compound & symmetry & case & functional & calculated electronic band gap [eV] & observed \\
\hline
PdCo(0 0 1) surface & Fd$\bar{3}$m & 7.5 Å thick film & PBE & 0.00 & bulk Pd0.5Co0.5 (alloy): band gap 0 eV (metallic, no gap) \\
3C-gallium monophosphide & - & - & PBEsol & 1.46 & band gap 2.26 eV (cubic, 300 K) \\
Ba$_2$S$_3$(1 1 0) surface & I4$_1$md & 4.2 Å thick film & optB88-vdW & 1.71 & - \\
ordered Ta$_{0.5}$Nb$_{0.5}$P(1 0 0) surface & Imm2 & 6.6 Å thick film & r2SCAN & 0.00 & - \\
AuPd & P4/nmm & - & revPBE & 0.00 & - \\
Sn (elemental tin) & - & (111) film, ca. 8 Å thick & PBE & 0.00 & - \\
Sn$_2$PbO$_3$(0 1 0) surface & P2$_1$/m & 5.9 Å thick film & HSE06@PBE & 1.62 & - \\
MgO (magnesium monoxide) & Fm$\bar{3}$m & (1 1 0)-oriented surface, 6.0 Å thick film & HSE06@PBE & 3.60 & bulk MgO (Fm-3m): band gap 7.7 eV (direct, optical) \\
RuY$_3$(0 1 0) surface & Pnma & 9.1 Å thick film & rev-vdW-DF2 & 0.00 & - \\
rutile titanium(IV) oxide & P4$_2$/mnm & - & HSEsol & 3.27 & band gap 3.0 eV (rutile) \\
ordered Si$_{0.75}$Ge$_{0.25}$O$_2$ & P$\bar{4}$m2 & - & HSE06@PBE & 6.69 & - \\
MgCdS2 & P3m1 & (11-20) surface, 4.1 Å film & PBEsol & 2.92 & - \\
SnGeSe4 & C2/m & sheet, 1 layer & PBE & 0.25 & - \\
WTi & Cmmm & - & r²SCAN+rVV10 & 0.00 & - \\
SnSi3 & P2/m & (100) surface, 11.4 Å film, hydrogen-capped & PBEsol & 0.43 & - \\
In$_3$NPSb & P3m1 & - & WC & 0.00 & - \\